First-principles data

crystal; case; theory; remark; result
gas-phase reaction Hf(CH3)2Cp2 + SiH3NHSiH3 → Hf(N(SiH3)2)(CH3)2Cp + CpH; "second reactant: a molecular model of an imide bridge; surface modeled: silicon nitride"; ωB97X-D3(BJ); -; "Hf-N distance (new bond in the first product) 2.06 Å; Hf-N Mayer bond order (new bond in the first product) 0.87; Hirshfeld charge on the Hf in the first product 0.65 e; H-C distance (new bond in the second product) 1.11 Å; H-C Mayer bond order (new bond in the second product) 0.92"
gaseous Hf(NMe2)3(NEt2); -; PBE0-D3(BJ); -; "Hf-N distance (centre to ligand) 2.036 Å; intrinsic atomic orbital charge on the central Hf 1.35 e; Bader charge on the central Hf 2.44 e"
second transition state in the aqueous cleavage of the Hf-N bond of Hf(OH)3-NH2 (a cluster model of the oxidised surface of a nitride of Hf) by F⁻; "3 further explicit waters, etchant at 1 mol/L, a path on which the metal first binds the new group; at this point: Hf-N breaks"; B3LYP-D4/C-PCM; -; "Hf-N distance (bond to the leaving group) 3.172 Å; magnitude of the imaginary frequency 104 cm-1"
second transition state in the aqueous cleavage of the Hf-N bond of Hf(OH)3-NHHf(OH)3 (a cluster model of the oxidised surface of a nitride of Hf) by H2O2 (keeping its O-O bond); "3 further explicit waters, etchant at 1 mol/L, a path on which the metal first binds the new group; at this point: Hf-O forms and H transfer"; B3LYP-D4/C-PCM; -; "Hf-N distance (bond to the leaving group) 2.356 Å; magnitude of the imaginary frequency 601 cm-1; Hf-O distance (forming bond) 2.165 Å; angle between the forming bond and the bond to the leaving group 84 degrees"
the gas-phase reaction Hf(MeCp)2(CH3)2 + Si(NH2)4 → Hf(MeCp)2(CH3)(NH2) + Si(CH3)(NH2)3; "second reactant: a molecular model of an amino group; surface modeled: silicon nitride"; ωB97X-D3(BJ); -; "Hf-N distance (new bond in the first product) 2.06 Å; Hf-N Mayer bond order (new bond in the first product) 1.17; Hirshfeld charge on the Hf in the first product 0.53 e; Si-C distance (new bond in the second product) 1.87 Å; Si-C Mayer bond order (new bond in the second product) 1.12; Hirshfeld charge on the Si in the second product 0.45 e"
gaseous Hf(NHtBu)4; -; PBE0-D3(BJ); -; "Hf-N distance (centre to ligand) 2.042 Å; intrinsic atomic orbital charge on the central Hf 1.39 e; Bader charge on the central Hf 2.50 e"
gaseous Hf(NCO)3⁺; singlet, cation of: tris(isocyanato)hafnium; ωB97X-D3(BJ); -; "Hf-N distance (center to ligand) 1.960 Å; N-Hf-N angle 112 degrees"
gas-phase reaction Hf(N(CH3)2)4 + cyclo[CH2SiH2CH2SiH2] → Hf(CH2SiH2CH2SiH2N(CH3)2)(N(CH3)2)3; "second reactant: a molecular model of a carbosilane ring of two Si; surface modeled: a low-k organosilicate"; ωB97X-D3(BJ); -; "Hf-N distance (reacting bond in the first reactant) 2.05 Å; Hf-N Mayer bond order (reacting bond in the first reactant) 1.04; Hirshfeld charge on the Hf in the first reactant 0.70 e; Si-C distance (reacting bond in the second reactant) 1.89 Å; Si-C Mayer bond order (reacting bond in the second reactant) 1.03; Hirshfeld charge on the Si at the reaction site in the second reactant 0.34 e"
gas-phase reaction HfCpCl3 + Si(NH2)(OSiH3)3 → Hf(NHSi(OSiH3)3)Cl3 + CpH; "second reactant: a molecular model of an amino group on oxide; surface modeled: silicon oxynitride"; ωB97X-D3(BJ); the new group bends back onto the metal, which a surface may not allow; "Hf-N distance (new bond in the first product) 2.05 Å; Hf-N Mayer bond order (new bond in the first product) 1.00; Hirshfeld charge on the Hf in the first product 0.65 e"
gaseous Hf(NH2)3; name: triamidohafnium; ωB97X-D3(BJ); -; "Hf-N distance (center to ligand) 2.044 Å; N-Hf-N angle 120 degrees"
gaseous Hf(NMe2)4; -; PBE0-D3(BJ); -; "Hf-N distance (centre to ligand) 2.037 Å; intrinsic atomic orbital charge on the central Hf 1.38 e; Bader charge on the central Hf 2.45 e"
gaseous Hf(NMe2)2⁻; doublet, anion of: bis(dimethylamido)hafnium; ωB97X-D3(BJ); "more diffuse functions might bind the anion more; the ion is at best metastable"; "Hf-N distance (center to ligand) 2.091 Å; N-Hf-N angle 130 degrees"
gaseous Hf(NMe2)2(NEtMe); name: bis(dimethylamido)(ethylmethylamido)hafnium; ωB97X-D3(BJ); -; "Hf-N distance (center to ligand) 2.035 Å; smallest N-Hf-N angle 116 degrees; largest N-Hf-N angle 117 degrees"
first transition state in the aqueous cleavage of the Hf-N bond of Hf(OH)3-NH2 (a cluster model of the oxidised surface of a nitride of Hf) by HF2⁻; "3 further explicit waters, etchant at 1 mol/L, a path on which the metal first binds the new group; at this point: Hf-F forms"; B3LYP-D4/C-PCM; -; "Hf-N distance (bond to the leaving group) 2.409 Å; magnitude of the imaginary frequency 125 cm-1; Hf-F distance (forming bond) 2.853 Å; angle between the forming bond and the bond to the leaving group 130 degrees"
gas-phase reaction Hf(N(CH3)2)4 + Si(OH)(NH2)3 → Hf(OSi(NH2)3)(N(CH3)2)3 + HN(CH3)2; "second reactant: a molecular model of a silanol on nitride; surface modeled: silicon nitride"; ωB97X-D3(BJ); -; "Hf-N distance (reacting bond in the first reactant) 2.05 Å; Hf-N Mayer bond order (reacting bond in the first reactant) 1.04; Hirshfeld charge on the Hf in the first reactant 0.70 e; H-O distance (reacting bond in the second reactant) 0.96 Å; H-O Mayer bond order (reacting bond in the second reactant) 0.94"
gas-phase reaction Hf(CH3O)3Cp + SiH3NHSiH3 → Hf(N(SiH3)2)(CH3O)2Cp + CH3OH; "second reactant: a molecular model of an imide bridge; surface modeled: silicon nitride"; ωB97X-D3(BJ); -; "Hf-N distance (new bond in the first product) 2.08 Å; Hf-N Mayer bond order (new bond in the first product) 0.83; Hirshfeld charge on the Hf in the first product 0.71 e; H-O distance (new bond in the second product) 0.96 Å; H-O Mayer bond order (new bond in the second product) 0.98"
gaseous Hf(NH2); name: amidohafnium; ωB97X-D3(BJ); -; Hf-N distance 1.996 Å
gaseous Hf(NMe2)(OMe)⁻; doublet, anion of: (dimethylamido)(methoxo)hafnium; ωB97X-D3(BJ); more diffuse functions might bind the anion more; "Hf-N distance 2.092 Å; Hf-O distance 1.967 Å; N-Hf-O angle 142 degrees"
gas-phase reaction Hf(CH3O)(MeCp)2(CH3) + Si(NH2)4 → Hf(CH3O)(MeCp)2(NH2) + Si(CH3)(NH2)3; "second reactant: a molecular model of an amino group; surface modeled: silicon nitride"; ωB97X-D3(BJ); -; "Hf-N distance (new bond in the first product) 2.07 Å; Hf-N Mayer bond order (new bond in the first product) 1.13; Hirshfeld charge on the Hf in the first product 0.58 e; Si-C distance (new bond in the second product) 1.87 Å; Si-C Mayer bond order (new bond in the second product) 1.12; Hirshfeld charge on the Si in the second product 0.45 e"
the intermediate in the aqueous cleavage of the Hf-N bond of Hf(OH)3-NHHf(OH)3 (a cluster model of the oxidised surface of a nitride of Hf) by F⁻; "3 further explicit waters, etchant at 1 mol/L, a path on which the metal first binds the new group; at this point: with the bond whole and a new group other than water on the metal"; B3LYP-D4/C-PCM; -; "Hf-N distance (bond to the leaving group) 2.288 Å; Hf-F distance (new bond) 2.036 Å; angle between the new bond and the bond to the leaving group 87 degrees"
Hf(OH)3-NHHf(OH)3(aq); prior to attack on the bond marked by the dash; B3LYP-D4/C-PCM; -; Hf-N distance (bond to the leaving group) 2.059 Å
gas-phase reaction HfCl4 + Si(NH2)(OSiH3)3 → Hf(NH2)Cl3 + SiCl(OSiH3)3; "second reactant: a molecular model of an amino group on oxide; surface modeled: silicon oxynitride"; ωB97X-D3(BJ); -; "Hf-N distance (new bond in the first product) 2.00 Å; Hf-N Mayer bond order (new bond in the first product) 1.21; Hirshfeld charge on the Hf in the first product 0.70 e; Si-Cl distance (new bond in the second product) 2.06 Å; Si-Cl Mayer bond order (new bond in the second product) 1.12; Hirshfeld charge on the Si at the reaction site in the second product 0.57 e"
gas-phase reaction Hf(N(CH3)2)4 + SiH3NHSiH3 → Hf(N(SiH3)2)(N(CH3)2)3 + HN(CH3)2; "second reactant: a molecular model of an imide bridge; surface modeled: silicon nitride"; ωB97X-D3(BJ); -; "Hf-N distance (new bond in the first product) 2.09 Å; Hf-N Mayer bond order (new bond in the first product) 0.88; Hirshfeld charge on the Hf in the first product 0.72 e; H-N distance (new bond in the second product) 1.01 Å; H-N Mayer bond order (new bond in the second product) 0.98"
gaseous Hf(NMe2)2(OiPr)2; -; PBE0-D3(BJ); -; "Hf-N distance (centre to ligand) 2.035 Å; Hf-O distance (centre to ligand) 1.926 Å; intrinsic atomic orbital charge on the central Hf 1.47 e; Bader charge on the central Hf 2.56 e"